Task: estimate the PET-OMat-S (machine-learned potential) result for the point defect Cu_Mn in MnFeCo3Ni3 (Pmmm) (1 in 4).
Answer: ΔE_sub 0.51 eV

Q: What does PET-OMat-S (machine-learned potential) give for the point defect Hg_Al (site 2 of 3) in ScIn2Al3N6 (Cm) (1 in 9)?
A: The ΔE_sub is 6.06 eV.

Q: What does r²SCAN give for the point defect Y_La (13-fold site) in La3Zn2 (I4/mmm) (1 in 15)?
A: The ΔE_sub is -0.02 eV.

Task: estimate the N12 result for Sb substituting for Te (site 1 of 2) in Li2In2STe3 (C2) (1 in 12) (remark: doubtful: it includes the strain energy of another functional's geometry).
Answer: ΔE_sub 1.56 eV